| Crystal | Space group | Case | Method | Remark | Result |
|---|---|---|---|---|---|
| ClF3 adsorbed on a bare MgO(100) slab | - | coverage 0.71 per nm², intact | r2SCAN+rVV10 | at best metastable, as a reacted form is lower in r2SCAN+rVV10 | d_min(F_ads-Mg_surf) 2.05 angstrom; d_min(Cl_ads-O_surf) 1.94 angstrom; largest change in chlorine-fluorine bond length on adsorption 0.147 angstrom |
| amorphous InGaZnO4 | - | O atom (neighbours Zn at 1.88 Å (which has 4 O), Zn at 1.89 Å (3 O), In at 2.18 Å (6 O); 2.64 Å from the defect) at interstitial H (charge -1; as H on metal; nearest metals Ga at 1.6 Å, Zn at 1.8 Å, Zn at 2.9 Å, Zn at 3.2 Å and Zn at 3.3 Å) | HSE06 ΔSCF on r2SCAN geometries | not checked against measurements; a learned potential made the glass; the structure isn't a minimum in HSE06; usually not the lowest form at this charge; without the cell's charged background, about 0.2 eV higher per unit of positive charge | core-electron binding energy shift ΔCEBE of O 1s from the O mean in the defect-free film -0.87 eV |
| dissociation step acacH(ad) → acac(ad) + H(ad) on the Rh(211) facet | - | Hacac: acetylacetone (enol), acac: acetylacetonate | rev-vdW-DF2 | this method missed its lab check | ETS − EIS, with the adsorbed reactant as initial state 0.73 eV; transition-state energy referenced to the vapor-phase reactant -1.28 eV |
| an isolated pair of neutral Mn and Ag atoms | - | lowest electronic state found, head-on collision, by centre-of-mass energy | scalar-relativistic MP2 | not checked against measurements | distance of closest approach at 1000 eV 0.604 angstrom; distance of closest approach at 3000 eV 0.4258 angstrom |
| amorphous HfO2 surface with an OH density of 6.7 nm⁻² | - | tetrakis(tert-butoxo)hafnium adsorbed on a full inhibitor layer of butanethiol (bound by BuSH + OH* → C4H9S* + H2O; 3.3 per nm²), less one molecule per cell,, 1.19 nm² cell | r2SCAN+rVV10 | not checked against measurements; crowded by its periodic images; one patch of a glass that a learned potential made | adsorption energy for molecular (undissociated) adsorption, negative if favourable -1.02 eV |
| C-type Y2O3 | - | fluorine replacing oxygen, charge 0, spin 1/2, about C1 symmetry, nucleus: Y with 6 O at 2.28 to 2.34 Å, 3.71 Å from the atom with the most spin | PBEsol on HSE06 geometries | hardly checked against measurements for such a metal; this charge is never the stable one; the orbital term is left out, and may be large; the isotropic part lacks core polarization | ⁸⁹Y Fermi contact coupling a_iso -31.9 MHz; ⁸⁹Y uniaxial hyperfine constant (A∥ − a_iso)/2 -1.30 MHz |
| EtI adsorbed on Mo(110), with half a layer of O in threefold hollows (2×1) | - | coverage 0.89 per nm², intact | vdW-DF2 | not checked against measurements | electronic adsorption energy ΔE_ads, exothermic negative -0.64 eV |
| unsupported (110) nanosheet comprising 4 cationic layers of orthorhombic Pbcn-ZrO2 | - | indexed on a 5.0 × 5.6 × 5.2 Å cell, bare | r2SCAN+rVV10 | this method missed its lab check; the Pbcn crystal isn't quite a minimum; it may have no barrier to the lower form; only metastable | interlayer relaxation between cation layers 1 and 2 relative to the bulk (numbered from the surface, averaged over both faces) -2.7 %; interlayer relaxation between cation layers 2 and 3 relative to the bulk (numbered from the surface, averaged over both faces) -3.1 % |
| 4H-SiC | P63mc | Mo on Si's site, on the quasi-cubic site of Si, net spin 1 μB at charge +1 and 2 μB at charge 0 | DD-r2SCAN | such barriers missed their lab check, and real ones can be far lower | Eb (Marcus), hole capture, q = 0 0.61 eV |
| adsorbed CH3C(O)NCH on Ru(10-15) | - | - | rev-vdW-DF2 | - | r(C–O) within the adsorbate 1.29 angstrom |
| gas-phase dissociation RhCp(CO)⁺ → RhCp⁺ + CO | - | - | ωB97M-V//ωB97X-D3(BJ) | not checked against measurements | dissociation energy at 0 K 1.52 eV |
| bulk SiGe (F-43m) in which 1.56% of the germanium sites are occupied by antimony (impurity density 3.7×10²⁰ cm⁻³) | - | ordered alloy, periodic array of neutral dopants, at the undoped r2SCAN lattice, no spin-orbit coupling | TASK on r2SCAN geometries | the same calculation in HSE06 missed its lab check | computed energy gap change due to doping, between the band edges of host character -0.021 eV |